First-principles data

Formula & Symmetry & Case & Theory & Remark & Result & measured \\
\hline
RbLiTa2O6 & Pmm2 & +1% uniaxial strain along [100] & HSE06@PBE & - & computed smallest direct gap 4.123 eV & - \\
KLaZr$_{2}$O$_{6}$ & Pmm2 & - & MACE-MPA-0 (machine-learned potential) & - & isotropic shear modulus μ (Hill approximation) 61.91 GPa; VRH Young's modulus 160.5 GPa & - \\
TlI-type tin monosulfide & - & -0.5% biaxial strain in the (100) plane & DFT-PBE & - & strain energy per atom 0.340 meV atom⁻¹; mean biaxial stress (tension positive) -0.260 GPa & - \\
Al$_{2}$AsBi & P3m1 & - & DFT-PBE & - & volume per atom 28 A^3/atom & - \\
LaGaPb & P6$_{3}$/mmc & on the lattice of LaCuPb & DFT-PBEsol & - & mean nearest-neighbour (NN) spacing 2.889 angstrom; average of the 3 shortest interatomic distances from the Ga site 2.665 angstrom & - \\
NbMoS$_{3}$Se & P3m1 & +3.6% biaxial strain in the (0001) plane & PBE+D3(BJ) & - & ε$_{⊥}$ (normal to the (0001) plane) -1.075 % & - \\
HfZrCl8 & P2 & - & PBE+D3(BJ) & doubtful & conduction-band effective mass 6.95 m_e & - \\
MnCoNi$_{2}$ & Pmmm & -3.6% uniaxial strain along [100], other dimensions held & DFT-PBEsol & doubtful & strain energy per atom 17.82 meV atom⁻¹ & - \\
NaLiNb$_{2}$O$_{6}$ & R3 & +1.5% biaxial strain in the (0001) plane & PW91 & doubtful & orientationally averaged effective hole mass (harmonic average) 3.249 m_e & - \\
MgPb & Pmma & +1% uniaxial strain along [010] & DFT-PBE & doubtful & strain energy per atom 0.264 meV atom⁻¹ & - \\
zinc-blende BeS & F-43m & - & PBE0@PBE & - & computed smallest direct gap 7.531 eV & - \\
TlNbC$_{2}$ & P6$_{3}$mc & - & HSE06@PBE & - & computed smallest direct gap 0.933 eV & - \\
sodium lanthanum titanate & Amm2 & - & DFT-PBE & doubtful & orientationally averaged effective hole mass (harmonic average) 1.349 m_e & - \\
tantalum pentoxide & Pmm2 & - & PBE0@PBE & - & computed band gap 4.5 eV & Ta2O5 (phase not stated): band gap = 4.0 eV \\
PbSnS$_{3}$ & R3m & - & PET-OMat-S (machine-learned potential) & - & enthalpy of formation -0.4 eV atom⁻¹ & - \\
MgZnTe$_{2}$ & P3m1 & +1.6% biaxial strain in the (0001) plane, other dimensions held & PBE+D3(BJ) & - & strain energy per atom 3.831 meV atom⁻¹; mean biaxial stress (tension positive) 1.427 GPa & - \\